Task: estimate the transition-state theory on r2SCAN+rVV10 with PBEsol's prefactor result for a single Ru adatom at an A step (with a square microfacet), with Bi in every third site of its edge, of Ru(0001) (remark: this method missed its lab check on barriers; the adatom is metastable, as it's lower once it enters or rearranges the surface; functionals disagree on its spin; the slab's magnetism may be an artefact; the added element's arrangement is assumed).
Answer: hopping rate per path along the step edge, at its foot, at 25 °C 1.4e-12 s⁻¹, hopping rate per path along the step edge, at its foot, at 100 °C 1.3e-07 s⁻¹, hopping rate per path along the step edge, at its foot, at 250 °C 0.057 s⁻¹ and hopping rate per path along the step edge, at its foot, at 400 °C 77 s⁻¹

Task: estimate the transition-state theory on PBEsol result for a single Rh adatom at an Si-substituted A-type step of Rh(111), with every second edge atom replaced by Si (remark: the same calculation in r2SCAN+rVV10 missed its lab check on barriers; the adatom is metastable, as it's lower once it enters or rearranges the surface; the added element's arrangement is assumed).
Answer: hopping rate per path along the step edge, at its foot, at 25 °C 0.0041 s⁻¹, hopping rate per path along the step edge, at its foot, at 100 °C 4.2 s⁻¹, hopping rate per path along the step edge, at its foot, at 250 °C 11000 s⁻¹ and hopping rate per path along the step edge, at its foot, at 400 °C 920000 s⁻¹

Task: estimate the transition-state theory on r2SCAN+rVV10 result for one adsorbed Cu atom at a B-type step (triangular microfacet) of Cu(111) with an alternating Cu–Zn step edge (remark: this method missed its lab check on barriers; the added element's arrangement is assumed).
Answer: hopping rate per path along the step edge, at its foot, at 25 °C 980000 s⁻¹, hopping rate per path along the step edge, at its foot, at 100 °C 1.9e+07 s⁻¹, hopping rate per path along the step edge, at its foot, at 250 °C 5.5e+08 s⁻¹ and hopping rate per path along the step edge, at its foot, at 400 °C 3.6e+09 s⁻¹

Q: What does transition-state theory on RPBE with r2SCAN+rVV10's prefactor give for Ag/Mo(110), single adatom at a close-packed step (remark: the same calculation in r2SCAN+rVV10 missed its lab check on barriers)?
A: The hopping rate per path along the step edge, at its foot, at 25 °C is 1.7e+09 s⁻¹, the hopping rate per path along the step edge, at its foot, at 100 °C is 6.3e+09 s⁻¹ and the hopping rate per path along the step edge, at its foot, at 250 °C is 2.9e+10 s⁻¹.